Calculated properties

PbSi2O6 in C2/c was studied in r²SCAN+rVV10, where its magnetization M equals 0.00 μB/atom.

Within DFT (r2SCAN), MoS2: monolayer MoS2 with 4 O added, structure 7ad97c is found to have a total energy change from the initial state of -6.77 eV.